olivine-type Ca2GeS4 | r²SCAN | theoretical density 2.63 g/cm³ | formation energy ΔEcp relative to the most competing phases -30 meV atom⁻¹ | energy of cohesion 4.43 eV atom⁻¹ [experimental value: density = 2.58 g/cm³ (orthorhombic)]
orthorhombic Co2WN3 (cobalt tungsten nitride) (space group Imm2) | r²SCAN | theoretical density 8.40 g/cm³ | formation energy ΔEcp relative to the most competing phases 96 meV atom⁻¹ | energy of cohesion 5.44 eV atom⁻¹ | density of states at the Fermi level 0.22 per eV per atom
Mn2AlTe4 (space group Pnma), elements: metals | r²SCAN | lowest antisite pair formation energy 0.50 eV
K3NaHf2Te6 (space group C2/m) | r2SCAN+rVV10 | ΔHf -1.17 eV atom⁻¹
orthorhombic Ti5Ge4 (titanium germanide) (space group Pnma), (121) facet | PBEsol | surface formation energy 1.97 J/m²
monoclinic Ba6Hf3O10(O2)2 (space group C2/c) | r2SCAN+rVV10 | ΔHf -3.24 eV atom⁻¹
α-B2O3 (space group P3121), ion: H, by: interstitial, directions: 3 | r2SCAN (on a learned potential's structures, which DFT didn't relax again where its forces were small, with any size correction from that potential's own relaxations) | activation barrier for interstitial hydrogen migration in three dimensions 0.55 eV
monoclinic Hf3Tl2CN (space group P21/m) | r²SCAN | ΔHf -0.88 eV atom⁻¹